Computed values

crystal & space group & case & method & remark & mean phonon-defect scattering rate (0.5 THz) [ns⁻¹] & mean phonon-defect scattering rate (1 THz) [ns⁻¹] & mean phonon-defect scattering rate (1.5 THz) [ns⁻¹] & mean phonon-defect scattering rate (2 THz) [ns⁻¹] & mean phonon-defect scattering rate (3 THz) [ns⁻¹] & mean phonon-defect scattering rate (4 THz) [ns⁻¹] \\
\hline
IGZO & R3m, rhombohedral & W_In, ordered model, charge +2, 1 unpaired electron, no free-carrier scattering, 1e20 defects/cm³ & HSE06 (partly with r2SCAN force constants) + T-matrix and Boltzmann transport & the same calculation in r2SCAN missed its lab check on dopants that give free carriers; the defect's scattering is probably a little low; leaves out scattering by the defect's spin or reorientation; the change in the bonds probably reaches beyond the atoms calculated; the real, disordered material conducts heat much less well & 0.030 & 0.50 & 3.6 & 36 & 67 & 100 \\